We ran DFT (r2SCAN) on BaCoS2 in Pmmn and found that its smallest cell that fits Ni(001) within 2% is 230 Å² and its strain at the best simple match to Ni(001) is 14.8 %.